[AM05] Al4N3P (space group Cm): conduction-band effective mass = 0.27 m0
[optB88-vdW] triclinic In2Si2S3O3 (space group P1): hole effective mass m_h* harmonically averaged over directions = 1.072 m0
[HISS] triclinic Mo4Ag (space group P-1): cell volume per atom = 15.7 Å³/atom
[DFT (r2SCAN)] rhombohedral Pb4SnTe5 (space group R-3m), biaxial ε_∥ = -3%, (0001) plane (remark: without LO-TO splitting): highest optical phonon frequency at Γ = 135 cm⁻¹